Calculated properties

Formula	Symmetry	Theory	Mean Bader basin volume (N) [Å³]	Mean Bader basin volume (H) [Å³]	Mean Bader basin volume (Cu) [Å³]	Mean Bader basin volume (C) [Å³]	Mean Bader basin volume (O) [Å³]	Mean Bader basin volume (Cl) [Å³]
C12H32Cl2CuN4O8	P-1	r²SCAN+rVV10	10.0	5.8	12.3	8.3	16.6	5.4